Calculated properties

the aqueous cleavage of the Si-N bond of Si(NH2)2(OH)-NHSiH3 (a cluster model of silicon nitride) by F⁻ with NH4⁺, 3 further explicit waters, etchant at 1 mol/L, its parts already together, associative path by ωB97M-V/C-PCM//B3LYP-D4 (remark: this method missed its lab check) -> ΔG_IM4 relative to the sum of the isolated reactants (adduct, T = 25 °C) 24.8 kJ mol⁻¹, relative Gibbs energy of transition state 5 (Si–N scission, 25 °C, separated reactants = 0) 30.0 kJ mol⁻¹, Gibbs free energy of the product complex relative to the separated reactants at 25 °C -31.6 kJ mol⁻¹
the aqueous cleavage of the Si-N bond of Si(NH2)2F-NHSiH3 (a cluster model of silicon nitride) by water (helped by NH3), 3 further explicit waters, etchant at 1 mol/L, associative path by ωB97M-V/SMD//B3LYP-D4 (remark: this method missed its lab check) -> ΔG_IM4 relative to the sum of the isolated reactants (adduct, T = 25 °C) 13.7 kJ mol⁻¹, relative Gibbs energy of transition state 5 (Si–N scission, 25 °C, separated reactants = 0) 28.4 kJ mol⁻¹, Gibbs free energy of the product complex relative to the separated reactants at 25 °C -42.1 kJ mol⁻¹
reaction in water of the HF2⁻ anion with the silicon nitride model compound Si(NHSiH3)(NH2)2-NHSiH3 to break the Si–N bond, 3 further explicit waters, etchant at 1 mol/L, associative path by ωB97M-V/SMD//B3LYP-D4 (remark: this method missed its lab check) -> ΔG_IM4 relative to the sum of the isolated reactants (adduct, T = 25 °C) 10.9 kJ mol⁻¹, G_rel of the 5th intermediate (adduct, T = 25 °C, referenced to separated reactants) 10.5 kJ mol⁻¹, Gibbs free energy change at 25 °C on going from the separated reactants to transition state 4 (breaking of the Si-N bond) 13.2 kJ mol⁻¹, Gibbs free energy of the product complex relative to the separated reactants at 25 °C -34.1 kJ mol⁻¹
HF-promoted Si–N hydrolysis of the silicon nitride model cluster SiF3-N(SiH3)2 in water, 3 further explicit waters, etchant at 1 mol/L, associative path by ωB97M-V/SMD//B3LYP-D4 (remark: this method missed its lab check) -> ΔG_IM4 relative to the sum of the isolated reactants (adduct, T = 25 °C) -18.1 kJ mol⁻¹, Gibbs energy of the fifth transition state relative to the separated reactants (Si-F breaks and 2 H transfers, 25 °C) 38.9 kJ/mol, G_rel of the 5th intermediate (adduct, T = 25 °C, referenced to separated reactants) 16.8 kJ mol⁻¹, ΔG(isolated reactants → TS6) at 25 °C with the Si-N bond breaking in TS6 20.3 kJ mol⁻¹, Gibbs free energy of the product complex relative to the separated reactants at 25 °C -9.4 kJ mol⁻¹
HF-assisted hydrolysis of the Si–O bond in the SiO2 cluster model Si(OSiH3)F2-OSiH3 in aqueous solution, 3 further explicit waters, etchant at 1 mol/L, associative path by ωB97M-V/C-PCM//B3LYP-D4 (remark: this method missed its lab check) -> ΔG_IM4 relative to the sum of the isolated reactants (adduct, T = 25 °C) 61.4 kJ mol⁻¹, Gibbs free energy change at 25 °C on going from the separated reactants to transition state 4 (breaking of the Si-O bond) 68.2 kJ mol⁻¹, Gibbs free energy of the product complex relative to the separated reactants at 25 °C 51.9 kJ mol⁻¹
Si-N bond breaking by H2O (aqueous, Si3N4 cluster model Si(NH2)2F-NHSiH3), 4 further explicit waters, in pure water, associative path by r2SCAN-D4/SMD//B3LYP-D4 (remark: this method missed its lab check) -> ΔG_IM4 relative to the sum of the isolated reactants (adduct, T = 25 °C) 14.7 kJ mol⁻¹, G_rel of the 5th intermediate (adduct, T = 25 °C, referenced to separated reactants) -1.6 kJ mol⁻¹, ΔG(isolated reactants → TS6) at 25 °C with the Si-N bond breaking in TS6 9.3 kJ mol⁻¹, Gibbs free energy of the product complex relative to the separated reactants at 25 °C -73.6 kJ mol⁻¹
acid hydrolysis of the Si–N bond of Si(NH2)2-NH in the Si(NH2)2NH(SiH2NH) ring (silicon nitride cluster model) with H3O⁺ in aqueous solution, 3 further explicit waters, etchant at 1 mol/L, associative path by LC-ωPBE-D3(BJ)/SMD//B3LYP-D4 (remark: this method missed its lab check) -> ΔG_IM4 relative to the sum of the isolated reactants (adduct, T = 25 °C) -101.3 kJ mol⁻¹, relative Gibbs energy of transition state 5 (Si–N scission, 25 °C, separated reactants = 0) -94.1 kJ mol⁻¹, Gibbs free energy of the product complex relative to the separated reactants at 25 °C -170.0 kJ mol⁻¹
the aqueous cleavage of the Ge-Sn bond of GeF3-SnH3 (a cluster model of GeSn) by HF, 3 further explicit waters, etchant at 1 mol/L, associative path by LC-ωPBE-D3(BJ)/SMD//B3LYP-D4 (remark: this method missed its lab check) -> Gibbs energy of the fourth intermediate relative to the separated reactants (with the bond broken and a new group on the center, 25 °C) 188.0 kJ/mol, Gibbs free energy of the product complex relative to the separated reactants at 25 °C 19.9 kJ mol⁻¹
rupture of the Si–N linkage of SiF3-NHSiH3, a molecular model of silicon nitride, by F⁻ together with NH4⁺ in aqueous medium, 3 further explicit waters, etchant at 1 mol/L, its parts already together, associative path by ωB97M-V/C-PCM//B3LYP-D4 (remark: this method missed its lab check) -> ΔG_IM4 relative to the sum of the isolated reactants (adduct, T = 25 °C) -55.1 kJ mol⁻¹, relative Gibbs energy of transition state 5 (Si–N scission, 25 °C, separated reactants = 0) -35.1 kJ mol⁻¹, Gibbs free energy of the product complex relative to the separated reactants at 25 °C -53.3 kJ mol⁻¹
H3O⁺-promoted hydrolysis of the Si–N bond of the Si3N4 model cluster Si(NH2)3-NHSi(NH2)3 in water, 3 further explicit waters, etchant at 1 mol/L, associative path by PBE0-D3(BJ)/SMD//B3LYP-D4 (remark: this method missed its lab check) -> ΔG_IM4 relative to the sum of the isolated reactants (adduct, T = 25 °C) -40.4 kJ mol⁻¹, G_rel of the 5th intermediate (adduct, T = 25 °C, referenced to separated reactants) -71.6 kJ mol⁻¹, ΔG(isolated reactants → TS6) at 25 °C with the Si-N bond breaking in TS6 -44.0 kJ mol⁻¹, Gibbs free energy of the product complex relative to the separated reactants at 25 °C -135.2 kJ mol⁻¹
the aqueous cleavage of the Si-N bond of SiH(NH2)2-NHSiH3 (a cluster model of hydrogen-rich nitride or polysilazane) by acid hydrolysis with H3O⁺, 3 further explicit waters, etchant at 1 mol/L, associative path by r2SCAN-D4/SMD//B3LYP-D4 (remark: this method missed its lab check) -> ΔG_IM4 relative to the sum of the isolated reactants (adduct, T = 25 °C) -41.4 kJ mol⁻¹, G(TS5) − G(separated reactants) at 25 °C for the step with 3 H transfers -29.8 kJ mol⁻¹, G_rel of the 5th intermediate (adduct, T = 25 °C, referenced to separated reactants) -87.4 kJ mol⁻¹, ΔG(isolated reactants → TS6) at 25 °C with the Si-N bond breaking in TS6 -71.0 kJ mol⁻¹, Gibbs free energy of the product complex relative to the separated reactants at 25 °C -114.7 kJ mol⁻¹
the aqueous cleavage of the Si-O bond of SiF3-OSiH3 (a cluster model of SiO2) by water (helped by F⁻), 3 further explicit waters, etchant at 1 mol/L, associative path by r2SCAN-D4/SMD//B3LYP-D4 (remark: this method missed its lab check) -> ΔG_IM4 relative to the sum of the isolated reactants (adduct, T = 25 °C) -19.7 kJ mol⁻¹, G_rel of the 5th intermediate (adduct, T = 25 °C, referenced to separated reactants) 14.2 kJ mol⁻¹, ΔG(isolated reactants → TS6) at 25 °C with the Si-O bond breaking in TS6 16.5 kJ mol⁻¹, Gibbs free energy of the product complex relative to the separated reactants at 25 °C -15.0 kJ mol⁻¹
the aqueous cleavage of the Si-N bond of SiH2(NH2)-NHSiH3 (a cluster model of hydrogen-rich nitride or polysilazane) by HF with H3O⁺, 3 further explicit waters, etchant at 1 mol/L, its parts already together, associative path by r2SCAN-D4/SMD//B3LYP-D4 (remark: this method missed its lab check) -> ΔG_IM4 relative to the sum of the isolated reactants (adduct, T = 25 °C) -76.5 kJ mol⁻¹, Gibbs free energy of the product complex relative to the separated reactants at 25 °C -109.0 kJ mol⁻¹
the aqueous cleavage of the Si-N bond of Si(NHSiH3)(NH2)2-NHSiH3 (a cluster model of silicon nitride) by acid hydrolysis with H3O⁺, 3 further explicit waters, etchant at 1 mol/L, associative path by LC-ωPBE-D3(BJ)/SMD//B3LYP-D4 (remark: this method missed its lab check) -> ΔG_IM4 relative to the sum of the isolated reactants (adduct, T = 25 °C) -41.7 kJ mol⁻¹, relative Gibbs energy of transition state 5 (Si–N scission, 25 °C, separated reactants = 0) -27.5 kJ mol⁻¹, Gibbs free energy of the product complex relative to the separated reactants at 25 °C -98.1 kJ mol⁻¹
aqueous cleavage of the Si-N bond of Si(NH2)3-NH2 (a cluster model of silicon nitride) by water (helped by acetic acid), 3 further explicit waters, etchant at 1 mol/L, associative path by PBE0-D3(BJ)/SMD//B3LYP-D4 (remark: this method missed its lab check) -> ΔG_IM4 relative to the sum of the isolated reactants (adduct, T = 25 °C) -67.4 kJ mol⁻¹, G_rel of the 5th intermediate (adduct, T = 25 °C, referenced to separated reactants) -69.2 kJ mol⁻¹, Gibbs free energy change at 25 °C on going from the separated reactants to transition state 4 (breaking of the Si-N bond) -30.6 kJ mol⁻¹, Gibbs free energy of the product complex relative to the separated reactants at 25 °C -103.0 kJ mol⁻¹
the aqueous cleavage of the Si-N bond of Si(NH2)2-NH in the ring Si(NH2)2NH(SiH2NH)2 (a cluster model of silicon nitride) by HF, 3 further explicit waters, etchant at 1 mol/L, associative path by r2SCAN-D4/SMD//B3LYP-D4 (remark: this method missed its lab check) -> ΔG_IM4 relative to the sum of the isolated reactants (adduct, T = 25 °C) -11.9 kJ mol⁻¹, Gibbs free energy of the product complex relative to the separated reactants at 25 °C -88.6 kJ mol⁻¹